## diamond cubic Si (space group Fd-3m), interstitial Nb, charge +2, spin 3/2, about Td symmetry, nucleus: Si with 4 Si at 2.35 to 2.36 Å, 6.1 Å from the atom with the most spin, mean of 24 alike
PBEsol on HSE06 geometries results
remark: sensitive to the k-mesh; the isotropic part lacks core polarization
isotropic ²⁹Si hyperfine parameter A_iso: -1.29 MHz
²⁹Si anisotropic hyperfine parameter b (with A∥ = a + 2b): -0.37 MHz

## α-cristobalite SiO₂(101) surface with 4.9 single silanol groups per nm², band of the skeletal bend at CH bonded to two C and Hf (the lower in wavenumber of 2 such; 2 modes per cell) at the reacting site before the step O-Hf(C5H5)(NMe2)2* → O-HfH(C5H5)(NMe2)* + MeN=CH2 (earlier: HfCp(NMe2)3 binds at O-H and loses NMe2 as HNMe2), slab model with a cell area of 1.6 nm²
GGA-PBEsol results
remark: not checked against measurements
out-of-plane IR intensity per cell: 0.3 km/mol

## HfO₂(1̄11) (monoclinic, clean surface), Cl atom (bonded to Hf, and to 2 Hf of the surface) of intact adsorbed HfCl4, coverage = 0.76/nm2
PBEsol ΔSCF on r²SCAN+rVV10 geometries results
remark: its lab check passed, but had no case like this; partly dissociated, with a bond stretched by over 18%
Cl 2p3/2 core-level binding energy (CLBE, from the surface's pre-adsorption vacuum level, aligned to one measured peak): 203.84 eV

## zinc-blende SiGe, N-on-Si substitution, an ordered alloy, charge 0, spin 1/2, about Td symmetry, nucleus: Si with 4 Ge at 2.39 to 2.44 Å, 2.44 Å from the atom with the most spin, mean of 12 alike
DD-PBE0 on HSE06 geometries results
spin density integrated over the atom's Voronoi cell: 0.016 electrons

## an O vacancy holding one H in amorphous InGaZnO4 (cooled at 270 K/ps), charge -1, with H bonded to Ga at 1.60 Å, In at 1.98 Å, and 2.51 Å from the nearest O
r²SCAN results
remark: a learned potential made the glass; this method's wavenumbers just missed their lab check
highest harmonic wavenumber of H: 1800 cm^-1
Bader net charge on hydrogen: -0.47 e

## gaseous triethoxyphosphine (P(OEt)3), O atom (bonded to C and P; one of 3 alike), free gas-phase molecule
r²SCAN on r²SCAN+rVV10 geometries results
net Bader charge of the oxygen atom in the ground state: -1.34 e
Bader charge of O with the core hole (hole charge included): -0.78 e

## Te-doped anatase TiO₂ (1 Te replacing Ti per 8 f.u.), stress-free, space group Cm, the ideal anatase cell's axes a ≤ b, single domain at 0 K and fixed strain
GGA-PBEsol results
remark: the same calculation in r2SCAN+rVV10 missed its lab check; functionals disagree on whether it's polar; the cell is polar, so this may be a frozen ferroelectric's response; the gap is narrow, which makes responses unsure
directionally averaged static relative permittivity ε_r: 69.5
static dielectric tensor component ε_aa: 87.5
ε_b(0): 82.3
total (ionic + electronic) dielectric constant in the c direction: 38.6

## AlN:Mg,Zr (25 and 25 cat%, respectively), layered hexagonal structure with the layers fixed flat, zero external stress, random alloy modelled by one Al₂₄Mg₁₂Zr₁₂N₄₈ SQS
r²SCAN+rVV10 results
V/N_cation: 22.98 Å^3
lattice parameter ratio c/a: 1.249

## solution-phase reaction HF + Ga(OH)₂(AsH₂)(H₂O) → AsH₃ + GaF(OH)₂(H₂O) (solvent: water), pure water as a continuum only, non-dissociated solutes at 1 mol/L
DLPNO-CCSD(T)/CBS//B3LYP-D4 plus ωB97M-V/SMD solvation results
remark: checked against only a few measurements; the continuum hydrates HF too weakly
ΔG_rxn at 25 °C: -40.4 kJ mol⁻¹

## O-precovered Ru(0001) (0.25 ML, hcp sites, 2×2), O atom (in C7H5O2Ru; bonded to C, and to Ru of the surface; one of 2 alike) of reacted RuCpEt(CO)2 (split into C7H5O2Ru (on Ru) and C2H5 (on Ru)), coverage = 0.99/nm2
RPBE ΔSCF on r²SCAN+rVV10 geometries results
remark: not checked against measurements; other products may be lower
core-level O 1s binding-energy shift (relative to O bonded to C in gaseous RuCpEt(CO)2, after adding the adsorbate-free surface's work function): -2.47 eV

## Mg/Ta co-substituted wurtzite AlN with cation-site fractions of 16.7% Mg and 8.33% Ta, (0001) film, +3% biaxial strain, one Al₃₆Mg₈Ta₄N₄₈ SQS
r²SCAN results
remark: the same calculation in r2SCAN+rVV10 missed its lab check
squared thickness-mode coupling factor k_t²: 25.5 %

## elementary step SiCl₃CH₃* + * → CH₃* + SiCl₃* on Si-terminated NbSi₂(101̄2)
r²SCAN+rVV10//rev-vdW-DF2 results
remark: the same calculation in rev-vdW-DF2 missed its lab check; a lower path, on which other bonds change too, may exist; only an estimate, as no saddle converged
activation energy (E_a) relative to the adsorbed reactant state: 1.61 eV
saddle-point energy with respect to the gaseous reactant: 1.18 eV